Simulation summary

With GGA-PBEsol, we obtain for CsLaTa2O6 [Fm-3m] a lowest Γ-point phonon frequency excluding acoustic modes (imaginary reported as negative) of -50.08 cm-1.
With GGA-PBEsol, we obtain for InAlNSb [P21/m, No. 11] a lowest Γ-point phonon frequency excluding acoustic modes (imaginary reported as negative) of 21.07 cm-1.
With MACE-MPA-0 (machine-learned potential), we obtain for Na2CdGeO4 [I-4, No. 82] a lowest Γ-point phonon frequency excluding acoustic modes (imaginary reported as negative) of 121.5 cm-1.
Calculations on NiCuAl2 [P4/mmm, No. 123] with BEEF-vdW yield a lowest Γ-point phonon frequency excluding acoustic modes (imaginary reported as negative) of 145.2 cm-1.
With MACE-MPA-0 (machine-learned potential), we obtain for In3P2As [I-4m2, No. 119] a lowest Γ-point phonon frequency excluding acoustic modes (imaginary reported as negative) of 60.81 cm-1.
With PET-OMAD-S (machine-learned potential), we obtain for YZnGa [Imm2, No. 44] a lowest Γ-point phonon frequency excluding acoustic modes (imaginary reported as negative) of 74.93 cm-1.
Calculations on V3WTi2C6 [P-3m1, No. 164] with PET-OMAD-S (machine-learned potential) yield a lowest Γ-point phonon frequency excluding acoustic modes (imaginary reported as negative) of 75.77 cm-1.
With GGA-PBEsol, we obtain for Sc3Au2In [P4/mmm, No. 123] a lowest Γ-point phonon frequency excluding acoustic modes (imaginary reported as negative) of 50.62 cm-1.
With r²SCAN, we obtain for MnCo3 [P-6m2, No. 187] (remark: doubtful) a lowest Γ-point phonon frequency excluding acoustic modes (imaginary reported as negative) of 45.35 cm-1.
With PET-MAD-S 1.6 (machine-learned potential), we obtain for Ag6Cu [C2/m] a lowest Γ-point phonon frequency excluding acoustic modes (imaginary reported as negative) of 60.03 cm-1.
Calculations on Sn2Pb2HgS5 [Cm, No. 8] with PET-OMat-S (machine-learned potential) yield a lowest Γ-point phonon frequency excluding acoustic modes (imaginary reported as negative) of -84.75 cm-1.
Calculations on SnClF3 [Cmcm, No. 63] (at p = 4 GPa) with HSE06+D3 yield a lowest Γ-point phonon frequency excluding acoustic modes (imaginary reported as negative) of 38.26 cm-1.
Calculations on K3AsS4 [I-43m] with r²SCAN+D3(BJ)-ATM yield a lowest Γ-point phonon frequency excluding acoustic modes (imaginary reported as negative) of 70.56 cm-1, a direction-averaged optical dielectric constant of 3.634, a directionally averaged long-wavelength refractive index of 1.906 and a n_e − n_o of 0.000.
With DFT-LDA, we obtain for Ag2Co5Cu [Cmmm, No. 65] a lowest Γ-point phonon frequency excluding acoustic modes (imaginary reported as negative) of 38.07 cm-1.
With GFN1-xTB (tight binding), we obtain for Pd8Tl [I4/mmm, No. 139] a lowest Γ-point phonon frequency excluding acoustic modes (imaginary reported as negative) of 66.73 cm-1.
Calculations on LaLuAl2O6 [P-3m1, No. 164] with MACE-MPA-0 (machine-learned potential) yield a lowest Γ-point phonon frequency excluding acoustic modes (imaginary reported as negative) of 84.61 cm-1.